With r2SCAN+U, we obtain for MgZnFe₄O₈ (R3m, rhombohedral) a magnetization M of 0.7 μB per atom. When Mg0.5Zn0.5Fe2O4 (alloy, Fd-3m) is measured, the saturation moment per atom is 0.7 μB.
With HSE06, we obtain for NaLiS (P4/nmm, tetragonal) a magnetization M of 0.0 μB per atom.